A Zn atom (bonded to 4 O; 2.31 Å from the defect) at interstitial H (charge +1; as a hydroxyl; nearest metals Zn at 2.3 Å, Zn at 2.3 Å, Ga at 2.4 Å, Zn at 2.5 Å and Ga at 3.0 Å) in a-Ga-Zn-O (cation ratio Ga:Zn = 1:1) was studied in HSE06 on r2SCAN geometries (remark: such values missed their lab check; a learned potential made the glass), where its C_Q(⁶⁷Zn) equals 23.7 MHz. A Zn atom (bonded to 4 O; 2.70 Å from the defect) at interstitial H (charge -1; as H on metal; nearest metals Zn at 1.5 Å, Zn at 2.0 Å, Zn at 2.7 Å, Zn at 2.8 Å and Zn at 3.0 Å) in a-Ga-Zn-O (cation ratio Ga:Zn = 1:5) was studied in HSE06 on r2SCAN geometries (remark: such values missed their lab check; a learned potential made the glass; usually not the lowest form at this charge), where its C_Q(⁶⁷Zn) equals 16.4 MHz. Within LAK on r2SCAN geometries, a Zn atom (bonded to 5 O; 2.70 Å from the defect) at an O vacancy with one H 2.9 Å away (charge -1; as H on metal; the missing O was bonded to 1 Ga and 2 Zn; the metals nearest to the vacant site are Ga at 1.5 Å, Zn at 1.7 Å, Zn at 1.8 Å, Zn at 2.7 Å and Ga at 3.3 Å) in a-In–Ga–Zn–O with cation ratio In:Ga:Zn = 1:3:6 (remark: such values missed their lab check; a learned potential made the glass; metals trap two of the electrons, and in HSE06 such forms are almost never as stable as charge +1) is found to have a C_Q(⁶⁷Zn) of 19.9 MHz. A Zn atom (with a share of the trapped electrons; neighbours O at 1.91 and 2.03 Å; nearest metal Zn at 2.34 Å; 2.6 Å from the defect) at interstitial H (charge -1; as a hydroxyl; nearest metals Zn at 2.3 Å, Zn at 2.3 Å, Zn at 2.6 Å, In at 2.6 Å and In at 2.6 Å) in a-In-Zn-O (cation ratio In:Zn = 1:5) was studied in HSE06 on r2SCAN geometries (remark: such values missed their lab check; a learned potential made the glass; metals trap two of the electrons, and in HSE06 such forms are almost never as stable as charge +1), where its C_Q(⁶⁷Zn) equals 45.4 MHz and its electric-field-gradient (EFG) asymmetry η equals 0.41. A Zn atom (bonded to 3 O; to 4 O without the defect; 2.82 Å from the defect) at an O vacancy with one H 3.8 Å away (charge -1; as H on metal; the missing O was bonded to 2 Ga and 1 Zn; the metals nearest to the vacant site are Zn at 1.7 Å, Ga at 1.8 Å, Zn at 2.1 Å, Zn at 2.4 Å and Zn at 2.8 Å) in amorphous Ga-Zn oxide (Ga:Zn = 1:2) was studied in HSE06 on r2SCAN geometries (remark: such values missed their lab check; a learned potential made the glass; metals trap two of the electrons, and in HSE06 such forms are almost never as stable as charge +1), where its C_Q(⁶⁷Zn) equals 55.5 MHz. Within DFT-r2SCAN, a Zn atom (bonded to 4 O; 2.59 Å from the defect) at an O vacancy holding one H (charge +1; as H on metal; the missing O was bonded to 2 Ga and 2 Zn; nearest metals Ga at 1.7 Å, Ga at 2.2 Å, Zn at 2.5 Å, Zn at 2.5 Å and Zn at 2.9 Å) in a-Ga-Zn-O (cation ratio Ga:Zn = 2:1) (remark: such values missed their lab check; a learned potential made the glass) is found to have a C_Q(⁶⁷Zn) of 25.3 MHz and an electric-field-gradient (EFG) asymmetry η of 0.48. Within HSE06 on r2SCAN geometries, a Zn atom (bonded to 4 O and 1 H; to 4 O without the defect; 1.78 Å from the defect) at interstitial H (charge -1; as H on metal; nearest metals Ga at 1.6 Å, Zn at 1.8 Å, Ga at 3.1 Å, In at 3.2 Å and Ga at 3.3 Å) in a-In–Ga–Zn–O with cation ratio In:Ga:Zn = 1:3:2 (remark: such values missed their lab check; a learned potential made the glass; usually not the lowest form at this charge) is found to have a C_Q(⁶⁷Zn) of 14.8 MHz. Within HSE06 on r2SCAN geometries, a Zn atom (bonded to 5 O; 3.92 Å from the defect) at an O vacancy with one H 6.0 Å away (charge -1; as H on metal; the missing O was bonded to 1 In and 2 Ga; the metals nearest to the vacant site are In at 2.0 Å, Zn at 2.3 Å, Ga at 2.5 Å, Ga at 3.0 Å and In at 3.1 Å) in a-In–Ga–Zn–O with cation ratio In:Ga:Zn = 2:3:1 (remark: such values missed their lab check; a learned potential made the glass; it may ionize in a larger cell; metals trap two of the electrons, and in HSE06 such forms are almost never as stable as charge +1; the sign means little, as η is near 1) is found to have a C_Q(⁶⁷Zn) of -25.3 MHz. A Zn atom (bonded to 4 O at 1.95 to 2.07 Å) in a-In-Zn-O (cation ratio In:Zn = 1:2) (pristine, quenched model 4) was studied in HSE06 on r2SCAN geometries (remark: such values missed their lab check; a learned potential made the glass), where its C_Q(⁶⁷Zn) equals -25.7 MHz. A Zn atom (bonded to 5 O; to 4 O without the defect; 2.68 Å from the defect) at interstitial H (charge -1; as a hydroxyl; nearest metals Zn at 2.4 Å, Zn at 2.7 Å, Zn at 2.7 Å, In at 2.8 Å and In at 2.9 Å) in a-In-Zn-O (cation ratio In:Zn = 1:3) was studied in HSE06 on r2SCAN geometries (remark: such values missed their lab check; a learned potential made the glass; it may ionize in a larger cell; metals trap two of the electrons, and in HSE06 such forms are almost never as stable as charge +1; includes a lasting rearrangement of the glass), where its C_Q(⁶⁷Zn) equals 21.4 MHz. A Zn atom (bonded to 4 O; 3.27 Å from the defect) at an O vacancy with one H 2.2 Å away (charge -1; as H on metal; the missing O was bonded to 1 Ga and 2 Zn; the metals nearest to the vacant site are Zn at 1.6 Å, Ga at 1.7 Å, Zn at 1.7 Å, Zn at 2.7 Å and Zn at 3.3 Å) in amorphous InGaZnO4 was studied in HSE06 on r2SCAN geometries (remark: such values missed their lab check; a learned potential made the glass; it may ionize in a larger cell; metals trap two of the electrons, and in HSE06 such forms are almost never as stable as charge +1; the sign means little, as η is near 1), where its C_Q(⁶⁷Zn) equals 12.6 MHz. A Zn atom (bonded to 4 O at 1.90 to 2.02 Å) (the higher in coupling of 2 such) in a-In-Zn-O (cation ratio In:Zn = 2:1) (pristine, quenched model 8) was studied in DFT-r2SCAN (remark: such values missed their lab check; a learned potential made the glass), where its C_Q(⁶⁷Zn) equals 21.0 MHz and its electric-field-gradient (EFG) asymmetry η equals 0.32.